| Compound | Space group | Theory | DOS within ~0.2 eV of E_F [states/eV per atom] |
|---|---|---|---|
| GeSi4C5 | R3m, no. 160 | rev-vdW-DF2 | 0.170 |